Sn(100) [I4₁/amd]/Cu₂SiS₃(010) [Cc] was studied in r2SCAN+rVV10, where its shortest distance across equals 2.67 Å and its interface dipole equals -1.09 eV.
Within HSE06 with r2SCAN's spin-orbit shift, CdBr2 on SnSe2 is found to have a calculated lower sheet's gap of 1.45 eV and a calculated upper sheet's gap of 4.38 eV.